Benchmark for NaBrO3 (P213)

Transverse speed of sound
- experiment: 2.235 km/s (cubic, single crystal, 298 K, Hill average of single-crystal constants, adiabatic, ultrasonic pulse)
- experiment: 2.236 km/s (cubic, single crystal, 300 K, Hill average of single-crystal constants, adiabatic, ultrasonic pulse)
- calculated, LDA: 2.5 km/s
- calculated, BEEF-vdW: 2.2 km/s
- calculated, r²SCAN: 2.36 km/s
- calculated, revPBE: 1.96 km/s
- calculated, PBEsol: 2.3 km/s
- calculated, MS2: 2.29 km/s
- calculated, revTPSS: 2.22 km/s
- calculated, r²SCAN+rVV10: 2.42 km/s
- calculated, BLYP: 2.16 km/s
- calculated, PBE: 2.18 km/s
- calculated, vdW-DF-cx: 2.32 km/s
- calculated, r²SCAN+D3: 2.41 km/s
- calculated, vdW-DF3-opt2: 2.4 km/s
- calculated, RPBE: 1.95 km/s

Formation energy
- experiment: -342.7 kJ/mol, or -0.7104 eV/atom (formation enthalpy, single crystal)
- calculated, LAK: -0.663 eV/atom
- calculated, PBEsol: -0.655 eV/atom
- calculated, HSE06+D3: -0.574 eV/atom
- calculated, optB86b-vdW: -0.671 eV/atom
- calculated, vdW-DF2: -0.661 eV/atom
- calculated, r²SCAN+rVV10: -0.655 eV/atom
- calculated, MS2: -0.588 eV/atom
- calculated, revTPSS: -0.537 eV/atom
- calculated, LDA: -0.818 eV/atom
- calculated, PBE: -0.573 eV/atom
- calculated, PBE0: -0.514 eV/atom
- calculated, HSE06: -0.511 eV/atom
- calculated, BEEF-vdW: -0.572 eV/atom
- calculated, r²SCAN: -0.613 eV/atom

Longitudinal speed of sound
- experiment: 4 km/s (298 K)
- experiment: 3.954 km/s (cubic, single crystal, 298 K, Hill average of single-crystal constants, adiabatic, ultrasonic pulse)
- experiment: 3.945 km/s (cubic, single crystal, 300 K, Hill average of single-crystal constants, adiabatic, ultrasonic pulse)
- calculated, LAK: 4.4 km/s
- calculated, rev-vdW-DF2: 4.12 km/s
- calculated, MS2: 4 km/s
- calculated, SCAN: 4.32 km/s
- calculated, vdW-DF3-opt2: 4.17 km/s
- calculated, LDA: 4.43 km/s
- calculated, r²SCAN+D4: 4.22 km/s
- calculated, PBEsol: 3.96 km/s
- calculated, vdW-DF-cx: 3.96 km/s
- calculated, RPBE: 3.33 km/s
- calculated, PBE: 3.76 km/s
- calculated, r²SCAN: 4.13 km/s
- calculated, revTPSS: 3.76 km/s
- calculated, revPBE+D3: 3.96 km/s